* CdNi2O4 [I4_1/a, no. 88], substitutional Li impurity at the Cd site (Li_Cd), 1 of 4 replaced: DFT-PBEsol lattice parameter a 5.982 Å, c-axis length 8.155 Å, average distance from the dopant site to its 4 nearest neighbors 2.029 Å, atomic volume change ΔΩ/Ω_0 -3.185 %
* ZnNi2O4 [I41/a]: DFT-PBEsol lattice parameter a 5.784 Å, c-axis length 8.116 Å
* CuAu, (110)-oriented film, with a thickness of about 10 Å: DFT-PBE lattice parameter a 3.740 Å, cell length b 4.006 Å, mean NN distance 2.719 Å
* fluorite-type SrCl2, substitutional Na impurity at the Sr site (Na_Sr), 1 of 16 replaced: DFT (r2SCAN) lattice parameter a 6.986 Å, average distance from the dopant site to its 8 nearest neighbors 3.043 Å, atomic volume change ΔΩ/Ω_0 -0.356 %